Simulation summary

Compound & Symmetry & Theory & Bulk modulus K [GPa] & experimental value \\
\hline
BaCu$_2$V$_2$O$_8$ & No. 122 & DFT (r2SCAN) & 66 & - \\
Zn$_2$InAsO$_6$ & No. 15 & DFT (r2SCAN) & 161 & - \\
β-lanthanum & - & DFT (r2SCAN) & 23 & bulk modulus = 24.8 GPa (fcc) \\
Ca$_3$Ni$_2$O$_7$ & No. 36 & r2SCAN+U & 127 & - \\
CuNiFe$_4$O$_8$ & No. 12 & r2SCAN+U & 193 & - \\
Sr3Ag2Sn3 & Cmcm & DFT (r2SCAN) & 43 & - \\
TbTl$_3$ & No. 221 & DFT (r2SCAN) & 56 & - \\
CaNb$_2$Ru$_3$ & No. 123 & DFT (r2SCAN) & 142 & - \\